Simulation summary

crystal  case  theory  remark  result
nitrogen incorporated in place of oxygen in an amorphous oxide of In, Ga and Zn in the atomic ratio 5:1:6  -  DD-PBE0  a learned potential made the glass; not checked against measurements, and a related check on crystals missed; a single hole may be bound too weakly  standard deviation over sites of the effective correlation energy U 0.53 eV
missing oxygen atom in a low-density amorphous InGaZnO4 network of 5.53 g/cm³  EF at CBM, ½O2 as reference state, 168-atom structure no. 5  HSE06  a learned potential made the glass; not checked against measurements; corrected for the glass's own relaxation  formation energy at the most stable site (charge +2) 2.59 eV
clean (110) facet of Mo  methanethiol adsorbed, A = 1.12 nm² per cell  r2SCAN+rVV10  -  change in the cell's dipole moment on adsorption (positive if its positive end points outward) 0.50 e Å; change in work function on adsorption -0.83 eV; zero-point correction to the adsorption energy 0.05 eV; harmonic entropy of adsorption (250 °C, 1 bar) -170 J/(mol K)
initially unpassivated copper (111) surface with chlorine adsorbed to an areal density of 9.1 atoms/nm²  reaction HCl(g) → Cl(surface) + 1/2 H2(g), surface area of 0.66 nm² per cell  rev-vdW-DF2//r2SCAN+rVV10  r2SCAN+rVV10 missed its lab check  mean reaction energy (from zero up to this coverage) -0.73 eV